PBE run on GdAgS2 (R3m), (11-20) surface plane, 4.4 Å thick film finished: ionisation energy = 4.74 eV
LDA run on WSe2, sheet finished: ionisation energy = 5.37 eV